formula & system & theory & remark & result \\
\hline
short-circuited Ru(0001)/Hf$_{0.5}$Zr$_{0.5}$O$_2$(111)/Ru(0001) capacitor with a polar Pca2_1 film & cation-ordered monodomain film of 8 cation layers, hcp Ru electrodes strained to the film lattice, sharp interfaces, P relative to cubic fluorite & r2SCAN+rVV10 & not checked against measurements & out-of-plane zero-field polarization of the structure in the film's middle (counted from cubic fluorite) 34.0 μC/cm²; electric displacement field in the film's middle 34.5 μC/cm²; out-of-plane strain in the film's middle (relative to the bulk at the same in-plane lattice) 0.0 %; mean out-of-plane polar cation-anion offset in the bulk 0.17 Å \\
short-circuited Mo(110)/Hf$_{0.5}$Zr$_{0.5}$O$_2$(001)/Mo(110) capacitor with a polar Pca2_1 film & 8 cation planes thick, ordered alloy, bcc Mo strained to fit the film, single domain, polarization counted from cubic fluorite, with Si in place of all the outermost cations at its top interface, polarized away from the top interface & r2SCAN+rVV10 & not checked against measurements & out-of-plane zero-field polarization of the structure in the film's middle (counted from cubic fluorite) 52.2 μC/cm²; electric displacement field in the film's middle 52.2 μC/cm²; out-of-plane strain in the film's middle (relative to the bulk at the same in-plane lattice) 0.0 %; mean out-of-plane polar cation-anion offset in the bulk 0.29 Å \\
tetragonal BaTiO$_3$(001) film (space group P4mm) between two short-circuited RuO$_2$-terminated SrRuO$_3$(001) electrodes & BaO-terminated film of 17 cation planes under -2% biaxial strain, cubic perovskite SrRuO$_3$ electrodes coherently strained to the film, sharp interfaces, monodomain & r2SCAN+rVV10 & not checked against measurements; carriers spilled into the film in r2SCAN+rVV10, so barriers and fields reflect a pinned band edge, not the interface & out-of-plane zero-field polarization of the structure in the film's middle 35.1 μC/cm² \\
a shorted capacitor of polar (Pca21) Hf0.5Zr0.5O2 (001) between W(110) electrodes & 8 cation planes thick, ordered alloy, bcc W strained to fit the film, abrupt single-domain model, polarization counted from cubic fluorite, with 1 O removed for each outermost cation at its top interface, polarized away from the top interface & r2SCAN+rVV10 & not checked against measurements & out-of-plane zero-field polarization of the structure in the film's middle (counted from cubic fluorite) 60.0 μC/cm²; electric displacement field in the film's middle 61.0 μC/cm²; out-of-plane strain in the film's middle (relative to the bulk at the same in-plane lattice) -0.3 %; mean out-of-plane polar cation-anion offset in the bulk 0.29 Å \\